Computed values

We ran RPBE//rev-vdW-DF2 on Ir(PF3)4(ads) on N-precovered Ir(111) with an N areal density of 3.7 × 10^14 cm⁻² (slab cell with a surface area of 1.61 nm²) (remark: the same calculation in rev-vdW-DF2 missed its lab check on clean surfaces; an adsorbed state may be short-lived) and found that its E_f (vs. Ir(s), HF(g), PH3(g), H2(g)) is -4.39 eV. We ran r2SCAN+rVV10//rev-vdW-DF2 on CH3CH2O adsorbed on C6H6-precovered Mo(110) with 1.7 C6H6 per nm² (slab cell with a surface area of 1.75 nm²) (remark: the same calculation in rev-vdW-DF2 missed its lab check on clean surfaces) and found that its formation energy w.r.t. CH4(g) + H2O(g) + H2(g) is -0.01 eV. We ran HISS on interstitial O near the interface of SiO2 on the polar faces of 4H-SiC (0.4 Å into the amorphous SiO2 from interface 2, the C face, (000-1), of 4H-SiC against SiO2, bonded to 1 C + 1 Si at charge +1, bonded to 3 Si at charge -2, Fermi level at the VBM of 4H-SiC, against O2 molecules) (remark: one site in one model; not checked against measurements) and found that its ΔE_f, charge state +1 is -0.37 eV, its ΔE_f, charge state 0 is -1.39 eV, its ΔE_f, charge state -1 is 2.74 eV and its ΔE_f, charge state -2 is 5.99 eV. We ran RPBE//rev-vdW-DF2 on CH2CHCH(CH2)O on the (100) surface of rhodium (remark: the same calculation in rev-vdW-DF2 missed its lab check) and found that its formation energy w.r.t. CH4(g) + H2O(g) + H2(g) is 5.13 eV.